Simulation summary

compound & space group & functional & effective mass of electrons [m0] \\
\hline
tetragonal ScOI & P4/nmm & r2SCAN+D4 & 2.19 \\
rhombohedral cesium thallium oxide (CsTlO2) & R-3m & r2SCAN & 0.34 \\
cubic RbPbI3 & Pm-3m & r2SCAN+rVV10 & 0.21 \\
rhombohedral rubidium lutetium oxide (RbLuO2) & R-3m & r2SCAN & 0.56 \\